First-principles data

crystal, space group, system, method, remark, surface energy [J/m²]
Y5Sc4Rh4, I4/m, "(101) surface, 11.8 Å film", HSE06 hybrid DFT, doubtful: it includes the strain energy of another functional's geometry, 1.08
ScSbSe, P4/nmm, "(110) surface, 5.4 Å film", DFT-LDA, doubtful: it includes the strain energy of another functional's geometry, 0.63
NiCuZnAl (110) surface, "P4mm, No. 99", film 8.2 angstroms in thickness, DFT-LDA, doubtful: it includes the strain energy of another functional's geometry, 1.71
ScGaN2 (10-10) surface, "R-3m, No. 166", film 3.6 angstroms in thickness, HSE06 hybrid DFT, -, 1.82
HfNb11, Cmmm, "(010) surface, 13.9 Å film", r2SCAN meta-GGA, -, 2.22
K4BeP2 (11-20) surface, "R-3m, No. 166", film 8.3 angstroms in thickness, PET-MAD-S 1.6 (machine-learned potential), -, 0.39
Ba2ThS6 (100) surface, "P42/nmc, No. 137", film 10.9 angstroms in thickness, r2SCAN meta-GGA, -, 0.50
ScTa4Fe5, P4/mmm, "(110) surface, 8.6 Å film", DFT (PBEsol), -, 2.46
ferrous pyrophosphate (010) surface, "C2/m, No. 12", film 4.0 angstroms in thickness, DFT (PBEsol), -, 0.58
CsVSSe2 (010) surface, "P-1, No. 2", film 19.7 angstroms in thickness, r2SCAN meta-GGA, -, 0.29
Sb3Te2Se2 (001) surface, "C2/m, No. 12", film 14.3 angstroms in thickness, PET-OMAD-S (machine-learned potential), -, 0.15
rhombohedral barium bismuthate (11-20) surface, -, film 9.3 angstroms in thickness, MACE-MPA-0 (machine-learned potential), -, 0.53
CdZn4S5 (100) surface, "Imm2, No. 44", film 5.8 angstroms in thickness, HSEsol, doubtful: it includes the strain energy of another functional's geometry, 0.54
PuSb, Fm-3m, "(001) surface, 12.3 Å film", HSE06 hybrid DFT, doubtful: it includes the strain energy of another functional's geometry, -0.36
TiNb2Mo (110) surface, "Fm-3m, No. 225", film 4.5 angstroms in thickness, r2SCAN meta-GGA, -, 2.25
Cu2HgGeS2Te2 (110) surface, "Fmm2, No. 42", film 8.7 angstroms in thickness, DFT-LDA, doubtful: it includes the strain energy of another functional's geometry, 0.70
LaTeO4F (010) surface, "C2/m, No. 12", film 7.6 angstroms in thickness, HISS, doubtful: it includes the strain energy of another functional's geometry, 0.36
Hf2Zr2C3 (001) surface, "P-1, No. 2", film 5.6 angstroms in thickness, r2SCAN+SOC, doubtful: it includes the strain energy of another functional's geometry, 2.16
TiWP2, P-3m1, "(10-10) surface, 11.0 Å film", r2SCAN+SOC, doubtful: it includes the strain energy of another functional's geometry, 1.61
V2RhPd2 (110) surface, "I4/mmm, No. 139", film 3.8 angstroms in thickness, r2SCAN+SOC, doubtful: it includes the strain energy of another functional's geometry, 2.27
Cs4RuO4 (001) surface, "I4/m, No. 87", film 11.8 angstroms in thickness, r2SCAN+D3(BJ)-ATM, not the ground state, 0.31
MgTaGe, P4/nmm, "(100) surface, 11.9 Å film", r2SCAN meta-GGA, -, 1.76
Co2Ni3, I4/mmm, "(110) surface, 5.2 Å film", EAM (force field), -, 2.73
Cd2SnSiP4 (100) surface, "I-4, No. 82", film 14.4 angstroms in thickness, HSE06 hybrid DFT, -, 0.86
Cs2Y2S3Te (11-20) surface, "P3m1, No. 156", film 6.2 angstroms in thickness, PET-OMAD-S (machine-learned potential), -, 0.54
SrLa2S2F4 (100) surface, "I4/mmm, No. 139", film 6.0 angstroms in thickness, MS0, doubtful: it includes the strain energy of another functional's geometry, 0.88
titanium orthosilicate (10-10) surface, "P63mc, No. 186", film 4.8 angstroms in thickness, HSE06 hybrid DFT, -, 1.35
Mg3Pd (11-20) surface, "P63/mmc, No. 194", film 4.6 angstroms in thickness, SCAN+rVV10, doubtful: it includes the strain energy of another functional's geometry, 0.96
InGa2As2Sb, I-4m2, "(100) surface, 4.2 Å film", r2SCAN meta-GGA, -, 0.48
Mg2CdZn2S5 (100) surface, "I-4m2, No. 119", film 5.9 angstroms in thickness, MACE-MPA-0 (machine-learned potential), -, 0.50
TaVB4, P6/mmm, "(11-20) surface, 9.1 Å film", DFT-LDA, doubtful: it includes the strain energy of another functional's geometry, 3.34
Nb2AuC, R3m, "(11-20) surface, 4.7 Å film", BLYP, doubtful: it includes the strain energy of another functional's geometry, 1.73